{"formula": "EuCdSb2", "sg": "No. 139", "xc": "r²SCAN+rVV10", "magnetic moment per atom [μB per atom]": 0.00}
{"formula": "CuCo2InTe4", "sg": "No. 121", "xc": "r²SCAN+rVV10", "V/N [Å³/atom]": 27.6}